{"compound": "rhombohedral zinc silicon nitride", "space_group": "R3m", "system": "biaxially strained by -2.4% in the (0001) plane, cell otherwise fixed", "method": "PBEsol", "mean distance to the nearest neighbour [Å]": 1.758, "shortest distance from N to its first shell of neighbours [Å]": 1.640, "longest distance from N to its first shell of neighbours [Å]": 2.051}